DFT (r2SCAN) run on Ca-Ir-Ga compound CaIrGa6 [P4/mmm] (remark: metallic, and in good metals electrons carry most of the heat) finished: K/μ = 2.59, speed of longitudinal sound waves = 4.16 km s⁻¹, S-wave velocity V_S = 2.10 km s⁻¹, mean sound speed = 2.35 km s⁻¹, T_D = 264 K, minimum lattice thermal conductivity = 0.66 W/(m·K)
DFT (r2SCAN) run on Sr-La-Cu compound SrLaCu3 [Cmcm] (remark: metallic, and in good metals electrons carry most of the heat) finished: K/μ = 2.66, speed of longitudinal sound waves = 2.83 km s⁻¹, S-wave velocity V_S = 1.42 km s⁻¹, mean sound speed = 1.59 km s⁻¹, T_D = 163 K, minimum lattice thermal conductivity = 0.38 W/(m·K)
DFT (r2SCAN) run on SrZrO3 (strontium zirconium oxide) [P4/mbm] finished: K/μ = 1.61, speed of longitudinal sound waves = 7.30 km s⁻¹, S-wave velocity V_S = 4.26 km s⁻¹, mean sound speed = 4.72 km s⁻¹, T_D = 584 K, minimum lattice thermal conductivity = 1.5 W/(m·K)
DFT (r2SCAN) run on Na2Dy2B2TeO10 [P21/c] finished: K/μ = 2.27, speed of longitudinal sound waves = 5.61 km s⁻¹, S-wave velocity V_S = 2.96 km s⁻¹, mean sound speed = 3.31 km s⁻¹, T_D = 429 K, minimum lattice thermal conductivity = 1.2 W/(m·K)